Calculated properties

formula & system & method & remark & result \\
\hline
a-Al$_2$O$_3$ (7.2 OH/nm²) & reaction HfCpCl3 → Hf(C5H5)Cl2* + Cl* (with one of the surface's OH pulled off it and onto the Hf in the product's settled form; HfCpCl3 = trichloro(cyclopentadienyl)hafnium), 1.11 nm² supercell & r2SCAN+rVV10 & this method missed its lab check on barriers; one patch of a glass that a learned potential made; other bonds change too; the saddle may be that of another motion; the slab has a lower form & energy of the transition state with respect to the separated reactants -0.98 eV \\
a-SiO$_2$ (4.1 OH/nm²) & reaction O-H* + Ru(EtCp)2 → O-Ru(EtCp)* + EtCpH (Ru(EtCp)2 = bis(ethylcyclopentadienyl)ruthenium) at a full inhibitor layer of HCOOH (bound by HCOOH + OH* → CHO2* + H2O; 4.1 per nm²), less one molecule per cell,, 1.45 nm² supercell & rev-vdW-DF2//r2SCAN+rVV10 & not checked against measurements; from a constrained structure, not a true saddle; one patch of a glass that a learned potential made; the slab has a lower form & energy of the transition state with respect to the separated reactants 2.07 eV; energy barrier with respect to the adsorbed state 2.82 eV \\
W(110) (clean surface) & reaction HfCp(NMe2)3 → C11H22HfN3* + H* (by C-H scission; HfCp(NMe2)3 = (cyclopentadienyl)tris(dimethylamido)hafnium) at a full inhibitor layer of benzenethiol (bound by PhSH → C6H5* + S* + ½ H2; 2.0 per nm²), less one molecule per cell,, 1.48 nm² supercell & optB88-vdW//r2SCAN+rVV10 & not checked against measurements & energy of the transition state with respect to the separated reactants -0.84 eV; energy barrier with respect to the adsorbed state 0.51 eV; inhibitor-induced shift in transition-state energy (inhibited minus uninhibited surface, each at its best site) 1.68 eV; energy of the adsorbed products relative to the separated reactants -1.65 eV \\
Ru(0001) (clean surface) & reaction MoO2Cl2 → MoOCl2* + O* at a full inhibitor layer of 3-hexyne (bound by hexyne → C6H9* + ½ H2; 3.2 per nm²), less one molecule per cell,, 1.57 nm² supercell & rev-vdW-DF2//r2SCAN+rVV10 & not checked against measurements; from a constrained structure, not a true saddle & energy of the transition state with respect to the separated reactants -0.81 eV; inhibitor-induced shift in transition-state energy (inhibited minus uninhibited surface, each at its best site) 1.71 eV \\